DFT results

monoclinic ZrO2 (P21/c), La on Zr's site next to a vacancy of O, charge -2, spin 1/2, on the O site with 3 Zr at a mean 2.09 Å, about C1 symmetry, nucleus: O with 3 Zr at 2.06 to 2.14 Å, 3.72 Å from the atom with the most spin; DD-PBE0 on HSE06 geometries; Fermi contact hyperfine coupling a_iso of ¹⁷O: -14.8 MHz; anisotropic ¹⁷O hyperfine coupling constant b (A∥ = a + 2b): -2.81 MHz; ¹⁷O quadrupolar coupling constant C_Q: 0.83 MHz; spin-up minus spin-down electron count in the atom's Voronoi cell: 0.045 electrons
alpha-Al₂O₃ (R3̄c), magnesium substituting for aluminum paired with yttrium substituting for aluminum (Mg_Al–Y_Al), charge +2, spin 3/2, about C1 symmetry, nucleus: O with 3 Al at 1.90 to 1.95 Å, 1 O at 2.18 Å and 1 Mg at 2.41 Å, 2.79 Å from the atom with the most spin; DFT-HSE06; Fermi contact hyperfine coupling a_iso of ¹⁷O: -19.1 MHz; anisotropic ¹⁷O hyperfine coupling constant b (A∥ = a + 2b): -33.3 MHz; ¹⁷O quadrupolar coupling constant C_Q: -9.85 MHz; nuclear quadrupole coupling asymmetry η: 0.22; spin-up minus spin-down electron count in the atom's Voronoi cell: 0.623 electrons; net s-electron spin within the atom's projector augmented-wave sphere: 0.012 electrons
o-HfO₂ (Pca2₁), silicon substituting for hafnium paired with an oxygen vacancy defect (Si_Hf–Vac_O), charge -3, spin 1/2, on the O site with 3 Hf at a mean 2.10 Å, about C1 symmetry, nucleus: O with 4 Hf at 2.14 to 2.23 Å, 3.47 Å from the atom with the most spin; r2SCAN on HSE06 geometries (remark: the electron may be partly the host's own; in a test radical the isotropic part was over 25% off the all-electron value); Fermi contact hyperfine coupling a_iso of ¹⁷O: -18.0 MHz; anisotropic ¹⁷O hyperfine coupling constant b (A∥ = a + 2b): -5.30 MHz
cassiterite (SnO₂), nitrogen substituting for oxygen paired with antimony substituting for tin (N_O–Sb_Sn), charge +1, spin 1/2, about Cs symmetry, nucleus: O with 1 Sb at 2.00 Å and 2 Sn at 2.12 Å, 2.85 Å from the atom with the most spin, mean of 2 alike; DD-PBE0 on HSE06 geometries; Fermi contact hyperfine coupling a_iso of ¹⁷O: -3.07 MHz; anisotropic ¹⁷O hyperfine coupling constant b (A∥ = a + 2b): -3.37 MHz; ¹⁷O quadrupolar coupling constant C_Q: 6.89 MHz; spin-up minus spin-down electron count in the atom's Voronoi cell: 0.017 electrons
beta-Ga₂O₃ (C2/m), hafnium substituting for gallium paired with an oxygen self-interstitial (Hf_Ga–Oᵢ), charge 0, spin 1/2, on the Ga site with 6 O at a mean 2.00 Å, about C1 symmetry, nucleus: O with 3 Ga at 1.81 to 1.96 Å, 4.41 Å from the atom with the most spin; DD-PBE0 on HSE06 geometries (remark: this charge is never the stable one); Fermi contact hyperfine coupling a_iso of ¹⁷O: -13.5 MHz; anisotropic ¹⁷O hyperfine coupling constant b (A∥ = a + 2b): -4.16 MHz; ¹⁷O quadrupolar coupling constant C_Q: 6.50 MHz; spin-up minus spin-down electron count in the atom's Voronoi cell: 0.022 electrons
cubic Y2O3 (Ia-3), Al on Y's site next to N on O's site, charge 0, spin 1/2, on the Y site with 6 O at a mean 2.28 Å, about C1 symmetry, nucleus: O with 3 Y at 2.17 to 2.20 Å, 2.83 Å from the atom with the most spin; DD-PBE0 on HSE06 geometries; Fermi contact hyperfine coupling a_iso of ¹⁷O: -12.6 MHz; anisotropic ¹⁷O hyperfine coupling constant b (A∥ = a + 2b): -7.52 MHz; ¹⁷O quadrupolar coupling constant C_Q: 0.77 MHz; spin-up minus spin-down electron count in the atom's Voronoi cell: 0.045 electrons
HfZrO₄ (Pc), yttrium substituting for zirconium paired with hydrogen at an interstitial site (Y_Zr–Hᵢ), polar orthorhombic phase, Hf and Zr in alternate (001) planes, charge +1, spin 1/2, about C1 symmetry, nucleus: O with 2 Hf at 2.06 to 2.33 Å, 1 Zr at 2.20 Å and 1 O at 2.34 Å, 2.34 Å from the atom with the most spin; r2SCAN on HSE06 geometries (remark: a lower, rearranged state exists; in a test radical the isotropic part was over 25% off the all-electron value); Fermi contact hyperfine coupling a_iso of ¹⁷O: -56.7 MHz; anisotropic ¹⁷O hyperfine coupling constant b (A∥ = a + 2b): -54.1 MHz
rutile (TiO₂), magnesium substituting for titanium paired with hydrogen at an interstitial site (Mg_Ti–Hᵢ), charge 0, spin 1/2, about C1 symmetry, nucleus: O with 1 Mg at 2.09 Å and 2 Ti at 2.09 Å, with the most spin; DFT-HSE06 (remark: this charge is never the stable one); Fermi contact hyperfine coupling a_iso of ¹⁷O: -48.8 MHz; anisotropic ¹⁷O hyperfine coupling constant b (A∥ = a + 2b): -131 MHz; ¹⁷O quadrupolar coupling constant C_Q: -14.9 MHz; nuclear quadrupole coupling asymmetry η: 0.22; spin-up minus spin-down electron count in the atom's Voronoi cell: 0.894 electrons; net s-electron spin within the atom's projector augmented-wave sphere: 0.013 electrons
wurtzite ZnO, chromium substituting for zinc (Cr_Zn), charge +1, spin 3/2, about Cs symmetry, nucleus: O with 1 Cr at 1.89 Å and 3 Zn at 2.04 Å, 1.89 Å from the atom with the most spin; PBEsol on HSE06 geometries; Fermi contact hyperfine coupling a_iso of ¹⁷O: 0.20 MHz; anisotropic ¹⁷O hyperfine coupling constant b (A∥ = a + 2b): 2.96 MHz; ¹⁷O quadrupolar coupling constant C_Q: -1.62 MHz; spin-up minus spin-down electron count in the atom's Voronoi cell: 0.031 electrons
HfSiO₄ (I4₁/amd), phosphorus substituting for silicon paired with titanium substituting for hafnium (P_Si–Ti_Hf), charge -2, spin 1/2, about C1 symmetry, nucleus: O with 1 P at 1.57 Å, 1 Hf at 2.10 Å and 1 Ti at 2.55 Å, 2.55 Å from the atom with the most spin; DFT-HSE06; Fermi contact hyperfine coupling a_iso of ¹⁷O: -5.77 MHz; anisotropic ¹⁷O hyperfine coupling constant b (A∥ = a + 2b): -0.76 MHz; ¹⁷O quadrupolar coupling constant C_Q: -5.49 MHz; nuclear quadrupole coupling asymmetry η: 0.41; spin-up minus spin-down electron count in the atom's Voronoi cell: 0.005 electrons; net s-electron spin within the atom's projector augmented-wave sphere: 0.001 electrons
α-quartz SiO₂, hafnium substituting for silicon paired with nitrogen substituting for oxygen (Hf_Si–N_O), charge +1, spin 1, about C1 symmetry, nucleus: O with 1 Si at 1.61 Å and 1 Hf at 1.91 Å, 2.78 Å from the atom with the most spin; PBEsol on HSE06 geometries; Fermi contact hyperfine coupling a_iso of ¹⁷O: -4.93 MHz; anisotropic ¹⁷O hyperfine coupling constant b (A∥ = a + 2b): -2.55 MHz; ¹⁷O quadrupolar coupling constant C_Q: -2.38 MHz; spin-up minus spin-down electron count in the atom's Voronoi cell: 0.033 electrons
periclase (MgO), germanium substituting for magnesium (Ge_Mg), charge +1, spin 1/2, about Oh symmetry, nucleus: O with 1 Ge at 2.08 Å and 5 Mg at 2.13 to 2.15 Å, 2.08 Å from the atom with the most spin, mean of 6 alike; PBEsol on HSE06 geometries (remark: this charge is never the stable one); Fermi contact hyperfine coupling a_iso of ¹⁷O: -83.5 MHz; anisotropic ¹⁷O hyperfine coupling constant b (A∥ = a + 2b): -13.9 MHz; ¹⁷O quadrupolar coupling constant C_Q: -2.68 MHz; spin-up minus spin-down electron count in the atom's Voronoi cell: 0.092 electrons
rutile GeO2 (P42/mnm), As on Ge's site next to As on Ge's site, charge +1, spin 1/2, about C2v symmetry, nucleus: O with 3 Ge at 1.87 to 1.90 Å, 4.34 Å from the atom with the most spin, mean of 2 alike; r2SCAN on HSE06 geometries (remark: this charge is never the stable one; in a test radical the isotropic part was over 25% off the all-electron value); Fermi contact hyperfine coupling a_iso of ¹⁷O: -20.6 MHz; anisotropic ¹⁷O hyperfine coupling constant b (A∥ = a + 2b): -1.33 MHz
hexagonal La₂O₃ (P3̄m1), vanadium substituting for lanthanum, charge +1, spin 1/2, about Cs symmetry, nucleus: O with 1 V at 1.83 Å and 3 La at 2.41 Å, 1.83 Å from the atom with the most spin; PBEsol on HSE06 geometries; Fermi contact hyperfine coupling a_iso of ¹⁷O: 1.79 MHz; anisotropic ¹⁷O hyperfine coupling constant b (A∥ = a + 2b): -9.46 MHz; ¹⁷O quadrupolar coupling constant C_Q: -2.35 MHz; spin-up minus spin-down electron count in the atom's Voronoi cell: 0.045 electrons